| compound | space group | system | functional | remark | valence band maximum below the vacuum level [eV] |
|---|---|---|---|---|---|
| monoclinic HfZrSe4 | P2_1/m, monoclinic | two-dimensional crystal, 2 layers | DFT-LDA | - | 5.67 |
| (001)-oriented diamond cubic elemental silicon surface | - | 13.7 Å film, hydrogen-capped | HSEsol | - | 5.35 |
| monoclinic HfZr2TiSe8 | P2/m, monoclinic | two-dimensional crystal, 1 layer | DFT-LDA | - | 5.78 |
| Mo2Se3Te | - | two-dimensional crystal | DFT (PBEsol) | doubtful | 4.97 |
| (100)-oriented α-cristobalite germanium oxide surface | P4_12_12, tetragonal | 9.9 Å film | DFT (PBE) | - | 8.24 |
| monoclinic In4Ga2Se5S | Cm, monoclinic | two-dimensional crystal, 1 layer | PBE+D3(BJ) | doubtful | 6.01 |
| (010)-oriented orthorhombic InGaAsSb surface | Pmm2, orthorhombic | 15.4 Å film | DFT (PBE) | - | 4.41 |
| monoclinic ZrSeS2 | Pm, monoclinic | two-dimensional crystal, 2 layers | HSE06@PBE | doubtful | 6.16 |